Simulation summary

gallium arsenide, H-Te pair (H_i–Te_As), charge 0, atom: Ga with 1 H at 1.62 Å and 3 As at 2.43 Å, 1.6 Å from the defect by r2SCAN ΔSCF (remark: such values missed their lab check, which had only other elements; one k-point can split like atoms by about 0.3 eV) → E_B(Ga 2p) − E_B(Ga 2p, perfect crystal) -0.45 eV, initial-state Ga 2p binding-energy shift with respect to the pristine crystal -0.43 eV, screening contribution to the Ga 2p binding-energy shift with respect to the pristine crystal -0.02 eV
amorphous SiO2 on (-201) β-Ga2O3, Ga atom (bonded to 1 H at 1.60 Å and 3 O at 1.81 to 1.88 Å; bonded to the added H; 0.6 Å into the β-Ga2O3 from the interface) at interstitial H (charge -1; 1.1 Å into the β-Ga2O3 from the interface) in a stack by HSE06 ΔSCF (remark: atoms' shifts narrowly missed their lab check; one small model of the interface; includes a wider rearrangement of the stack; a lower structure may be missing) → Ga 2p core-level shift (CLS) relative to the mean line inside the defect-free β-Ga2O3 -0.61 eV
amorphous Ga-Zn-O with Ga:Zn = 1:1, Ga atom (with a share of the trapped electrons; neighbours O at 1.87, 1.90 and 1.93 Å; nearest metal Ga at 2.71 Å; 1.58 Å from the defect) at an O vacancy (charge 0; the missing O was bonded to 2 Ga and 1 Zn; nearest metals Ga at 1.2 Å, Ga at 1.6 Å, Zn at 2.1 Å, Zn at 2.8 Å and Ga at 3.2 Å) by HSE06 ΔSCF on r2SCAN geometries (remark: not checked against measurements; a learned potential made the glass) → Ga 2p chemical shift in binding energy, referenced to the average of all Ga sites in the defect-free film -0.22 eV
Al0.25Ga0.75N capped with SiO2 on its polar surfaces, Ga atom (bonded to 3 N at 1.93 to 2.00 Å and 1 O at 2.10 Å; 0.0 Å from the defect's centre; 0.7 Å into the Al0.25Ga0.75N from the interface at the metal face (0001) of Al0.25Ga0.75N) at a Ga dangling bond (backed by three N) (charge +1; 0.7 Å into the Al0.25Ga0.75N from the interface at the metal face (0001) of Al0.25Ga0.75N) in a stack by PBEsol ΔSCF on HSE06 geometries (remark: atoms' shifts narrowly missed their lab check; one small model of the interface) → defect-induced shift in the Ga 2p binding energy of the same atom 1.45 eV, initial-state Ga 2p binding energy shift relative to the same atom in the defect-free structure 1.35 eV, final-state term of ΔE_B(Ga 2p) relative to the same atom in the defect-free model 0.10 eV
all-amorphous HfO2-on-In3GaZn2O8 stack, Ga atom (bonded to 3 O at 1.83 to 1.88 Å and 1 N at 1.87 Å; bonded to the added N; 1.0 Å into the amorphous In3GaZn2O8 from the interface) at N on O's site with added H (charge 0; 0.9 Å into the amorphous In3GaZn2O8 from the interface) in a stack by PBEsol ΔSCF on HSE06 geometries (remark: atoms' shifts narrowly missed their lab check; one small model of the interface) → defect-induced shift in the Ga 2p binding energy of the same atom -0.10 eV, initial-state Ga 2p binding energy shift relative to the same atom in the defect-free structure 0.05 eV, final-state term of ΔE_B(Ga 2p) relative to the same atom in the defect-free model -0.15 eV
all-amorphous Al2O3-on-In3GaZn2O8 stack, Ga atom (bonded to 4 O at 1.85 to 1.93 Å; 2.4 Å from the defect's centre; 1.2 Å into the amorphous In3GaZn2O8 from the interface) at an O vacancy (charge 0; 0.6 Å into the amorphous In3GaZn2O8 from the interface) in a stack by r2SCAN ΔSCF on HSE06 geometries (remark: atoms' shifts narrowly missed their lab check; one small model of the interface) → defect-induced shift in the Ga 2p binding energy of the same atom 0.04 eV
amorphous Al2O3 on (-201) β-Ga2O3, Ga atom (bonded to 5 O at 1.86 to 2.02 Å; 2.4 Å from the defect's centre; at the interface) at an O vacancy (charge +2; 0.8 Å into the β-Ga2O3 from the interface) in a stack by PBEsol ΔSCF on HSE06 geometries (remark: atoms' shifts narrowly missed their lab check; one small model of the interface; the glass has partly ordered; includes a wider rearrangement of the stack) → Ga 2p core-level shift (CLS) relative to the mean line inside the defect-free β-Ga2O3 1.01 eV, initial-state part of the Ga 2p shift (relative to the mean line inside the β-Ga2O3 without the defect) 0.99 eV, final-state (screening) part of the Ga 2p shift (relative to the mean line inside the β-Ga2O3 without the defect) 0.02 eV
amorphous Ga-Zn-O with Ga:Zn = 1:2, metal with a share of the trapped electrons at interstitial H (charge -1; with two electrons trapped on metals) by HSE06 ΔSCF on r2SCAN geometries (remark: not checked against measurements; a learned potential made the glass; without the cell's charged background, about 0.2 eV higher per unit of positive charge; some sites may ionize in a larger cell; some sites aren't minima in HSE06; most sites include a lasting rearrangement of the glass; most sites are probably less stable than at charge +1) → avg. ΔBE(Ga 2p) (18 Ga sites, vs. mean Ga BE of the defect-free film) -0.75 eV, lower end of the range of Ga 2p binding-energy shifts ΔE_b at 18 Ga sites (zero at the Ga mean of the film without defects) -1.41 eV, Ga 2p binding energy minus its mean over Ga atoms in the defect-free film, highest of 18 sites where the atom in question is Ga 0.08 eV
amorphous oxide with a metal composition of In:Ga:Zn = 1:3:2, Ga atom (with a share of the trapped electrons; neighbours O at 1.82, 1.86 and 2.05 Å; nearest metal In at 2.57 Å; 2.34 Å from the defect) at interstitial H (charge -1; as a hydroxyl; nearest metals Ga at 2.3 Å, Zn at 2.4 Å, Zn at 2.7 Å, In at 2.8 Å and Ga at 2.8 Å) by HSE06 ΔSCF on r2SCAN geometries (remark: not checked against measurements; a learned potential made the glass; metals trap two of the electrons, and in HSE06 such forms are almost never as stable as charge +1; includes a lasting rearrangement of the glass; without the cell's charged background, about 0.2 eV higher per unit of positive charge) → Ga 2p chemical shift in binding energy, referenced to the average of all Ga sites in the defect-free film -0.22 eV
amorphous-phase InGaZnO4, Ga atom (with a share of the trapped electrons; neighbours O at 1.89 and 1.95 Å; H at 1.62 Å; nearest metal In at 2.61 Å; 1.59 Å from the defect) at an O vacancy with one H 2.6 Å away (charge -1; as H on metal; the missing O was bonded to 1 In, 1 Ga and 1 Zn; the metals nearest to the vacant site are In at 1.5 Å, Ga at 1.6 Å, Ga at 2.6 Å, Ga at 3.5 Å and Ga at 3.6 Å) by LAK ΔSCF on r2SCAN geometries (remark: not checked against measurements; a learned potential made the glass; the structure isn't a minimum in HSE06; metals trap two of the electrons, and in HSE06 such forms are almost never as stable as charge +1; without the cell's charged background, about 0.2 eV higher per unit of positive charge) → Ga 2p chemical shift in binding energy, referenced to the average of all Ga sites in the defect-free film -0.62 eV
amorphous In-Ga-Zn oxide (In:Ga:Zn = 1:1:4), Ga atom (with a share of the trapped electrons; neighbours O at 1.93, 2.01, 2.01 and 2.08 Å; nearest metal Ga at 2.65 Å; 1.6 Å from the defect) at an O vacancy (charge 0; the missing O was bonded to 2 Ga and 2 Zn; nearest metals Ga at 1.5 Å, Ga at 1.6 Å, Zn at 2.5 Å, Zn at 2.8 Å and Zn at 3.3 Å) by HSE06 ΔSCF on r2SCAN geometries (remark: not checked against measurements; a learned potential made the glass; includes a lasting rearrangement of the glass) → Ga 2p chemical shift in binding energy, referenced to the average of all Ga sites in the defect-free film -0.19 eV
Al2O3 on GaN(0001), Ga atom (bonded to 1 H at 1.65 Å and 3 N at 1.93 to 1.95 Å; bonded to the added H; 0.9 Å into the GaN from the interface at the Ga face (0001) of GaN) at an O vacancy with added H (charge +1; 0.7 Å into the amorphous Al2O3 from the interface at the Ga face (0001) of GaN) in a stack by PBEsol ΔSCF on HSE06 geometries (remark: atoms' shifts narrowly missed their lab check; one small model of the interface; the glass has partly ordered) → ΔE_B(Ga 2p) with respect to the mean E_B inside the GaN without the defect 0.43 eV, Ga 2p core-level shift in the initial-state approximation, relative to the average for atoms inside the GaN in the absence of the defect 0.47 eV, screening contribution to the Ga 2p core-level shift, referenced to the average inside the GaN without the defect -0.04 eV
amorphous Ga2O3, Ga atom (neighbours O at 1.84, 1.86, 1.90 and 1.93 Å; nearest metal Ga at 2.84 Å; 2.55 Å from the defect) at an O vacancy (charge +2; the missing O was bonded to 3 Ga; nearest metals Ga at 2.3 Å, Ga at 2.3 Å, Ga at 2.5 Å, Ga at 3.1 Å and Ga at 3.1 Å) by r2SCAN ΔSCF (remark: not checked against measurements; a learned potential made the glass; without the cell's charged background, about 0.2 eV higher per unit of positive charge) → Ga 2p chemical shift in binding energy, referenced to the average of all Ga sites in the defect-free film 0.67 eV
amorphous In-Ga-O with In:Ga = 1:5, Ga atom (with a share of the trapped electrons; neighbours O at 1.90, 1.95 and 2.04 Å; nearest metal In at 2.66 Å; 2.61 Å from the defect) at interstitial H (charge -1; as a hydroxyl; nearest metals Ga at 2.4 Å, Ga at 2.6 Å, Ga at 2.7 Å, Ga at 2.7 Å and Ga at 2.8 Å) by HSE06 ΔSCF on r2SCAN geometries (remark: not checked against measurements; a learned potential made the glass; metals trap two of the electrons, and in HSE06 such forms are almost never as stable as charge +1; without the cell's charged background, about 0.2 eV higher per unit of positive charge) → Ga 2p chemical shift in binding energy, referenced to the average of all Ga sites in the defect-free film -0.15 eV
pseudomorphic Al0.25Ga0.75N/GaN(0001), Ga atom (bonded to 3 N at 1.88 Å; 2.0 Å from the defect's centre; 6.0 Å into the GaN from the interface at the N face (000-1) of GaN) at interstitial H (charge +1; 5.0 Å into the GaN from the interface at the Ga face (0001) of GaN) in a stack by PBEsol ΔSCF on HSE06 geometries (remark: atoms' shifts narrowly missed their lab check; one small model of the interface; the alloy is an ordered stand-in) → ΔE_B(Ga 2p) with respect to the mean E_B inside the GaN without the defect 1.05 eV, Ga 2p core-level shift in the initial-state approximation, relative to the average for atoms inside the GaN in the absence of the defect 1.20 eV, screening contribution to the Ga 2p core-level shift, referenced to the average inside the GaN without the defect -0.15 eV
Al0.25Ga0.75N capped with Si3N4 on its polar surfaces, Ga atom (bonded to 3 N at 1.96 to 1.98 Å; 1.9 Å from the defect's centre; 5.8 Å into the Al0.25Ga0.75N from the interface at the metal face (0001) of Al0.25Ga0.75N) at an N vacancy (charge +1; 5.8 Å into the Al0.25Ga0.75N from the interface at the N face (000-1) of Al0.25Ga0.75N) in a stack by PBEsol ΔSCF on HSE06 geometries (remark: atoms' shifts narrowly missed their lab check; one small model of the interface) → ΔE_B(Ga 2p) with respect to the mean E_B inside the Al0.25Ga0.75N without the defect 0.28 eV, Ga 2p core-level shift in the initial-state approximation, relative to the average for atoms inside the Al0.25Ga0.75N in the absence of the defect 0.63 eV, screening contribution to the Ga 2p core-level shift, referenced to the average inside the Al0.25Ga0.75N without the defect -0.35 eV
amorphous oxide with a metal composition of In:Ga:Zn = 1:3:6, nearest metal to an H on metal at an O vacancy holding one H (charge -1; with two electrons trapped on metals) by LAK ΔSCF on r2SCAN geometries (remark: not checked against measurements; a learned potential made the glass; without the cell's charged background, about 0.2 eV higher per unit of positive charge; most sites may ionize in a larger cell; most sites are probably less stable than at charge +1) → avg. ΔBE(Ga 2p) (11 Ga sites, vs. mean Ga BE of the defect-free film) 0.06 eV, lower end of the range of Ga 2p binding-energy shifts ΔE_b at 11 Ga sites (zero at the Ga mean of the film without defects) -0.31 eV, Ga 2p binding energy minus its mean over Ga atoms in the defect-free film, highest of 11 sites where the atom in question is Ga 0.50 eV
gallium nitride, Cu replacing Ga, charge -2, atom: Ga with 4 N at 1.88 to 1.98 Å, 3.2 Å from the defect by r2SCAN ΔSCF (remark: such values missed their lab check, which had only other elements) → E_B(Ga 2p) − E_B(Ga 2p, perfect crystal) -0.98 eV, initial-state Ga 2p binding-energy shift with respect to the pristine crystal -0.95 eV, screening contribution to the Ga 2p binding-energy shift with respect to the pristine crystal -0.03 eV
amorphous In-Ga-Zn oxide (In:Ga:Zn = 1:4:1), nearest metal to an H on metal at an O vacancy holding one H (charge +1) by LAK ΔSCF on r2SCAN geometries (remark: not checked against measurements; a learned potential made the glass; without the cell's charged background, about 0.2 eV higher per unit of positive charge) → avg. ΔBE(Ga 2p) (21 Ga sites, vs. mean Ga BE of the defect-free film) 0.14 eV, lower end of the range of Ga 2p binding-energy shifts ΔE_b at 21 Ga sites (zero at the Ga mean of the film without defects) -0.46 eV, Ga 2p binding energy minus its mean over Ga atoms in the defect-free film, highest of 21 sites where the atom in question is Ga 0.67 eV, ΔE_B(Ga 2p) averaged over the 14 sites with a first coordination shell of 3 O and 1 H, measured from the mean Ga value in the film without defects 0.22 eV, ΔE_B(Ga 2p) averaged over the 7 sites with a first coordination shell of 4 O and 1 H, measured from the mean Ga value in the film without defects -0.01 eV
amorphous In-Ga-O with In:Ga = 1:1, Ga atom (neighbours O at 1.85, 1.86, 2.04 and 2.12 Å; H at 1.67 Å; nearest metal Ga at 3.10 Å; 1.67 Å from the defect) at an O vacancy holding two H (charge +2; as one H on metal and a hydroxyl; the missing O was bonded to 2 In and 2 Ga; nearest metals Ga at 2.0 Å, In at 2.3 Å, Ga at 2.3 Å, In at 3.0 Å and In at 3.3 Å) by r2SCAN ΔSCF (remark: not checked against measurements; a learned potential made the glass; without the cell's charged background, about 0.2 eV higher per unit of positive charge) → Ga 2p chemical shift in binding energy, referenced to the average of all Ga sites in the defect-free film 0.14 eV
amorphous In-Ga-O with In:Ga = 3:1, Ga atom (neighbours O at 1.86, 1.98, 1.98, 1.98 and 2.03 Å; nearest metal In at 2.83 Å), no defects, quench #7 by LAK ΔSCF on r2SCAN geometries (remark: not checked against measurements; a learned potential made the glass) → Ga 2p chemical shift in binding energy, referenced to the average of all Ga sites in the defect-free film 0.24 eV
amorphous In-Ga oxide (In:Ga = 2:1), Ga atom (neighbours O at 1.82, 1.82, 1.85 and 1.95 Å; nearest metal In at 3.04 Å; 3.04 Å from the defect) at interstitial H (charge +1; as a hydroxyl; nearest metals In at 2.5 Å, In at 2.5 Å, In at 2.6 Å, In at 2.9 Å and Ga at 3.0 Å) by LAK ΔSCF on r2SCAN geometries (remark: not checked against measurements; a learned potential made the glass; without the cell's charged background, about 0.2 eV higher per unit of positive charge) → Ga 2p chemical shift in binding energy, referenced to the average of all Ga sites in the defect-free film -0.32 eV
m-zirconia, Ga-Ga pair (Ga_Zr–Ga_Zr), charge 0, atom: Ga with 5 O at 1.88 to 2.35 Å, part of the defect by PBEsol ΔSCF on r2SCAN geometries (remark: such values missed their lab check, which had only other elements) → Ga 2p binding energy minus that of gallium substituting for zirconium in charge state -1 0.46 eV
α-alumina in R-3c, rhombohedral, Ga-C pair (Ga_Al–C_O), charge +2, atom: Ga with 5 O at 1.92 to 2.12 Å and 1 C at 1.98 Å, part of the defect by r2SCAN ΔSCF (remark: such values missed their lab check, which had only other elements) → Ga 2p binding energy minus that of gallium substituting for aluminum in charge state 0 0.25 eV, initial-state component of the Ga 2p XPS chemical shift, referenced to gallium substituting for aluminum in the 0 charge state 0.48 eV, core-hole screening contribution to the Ga 2p binding-energy shift with respect to substitutional Ga_Al with charge 0 -0.23 eV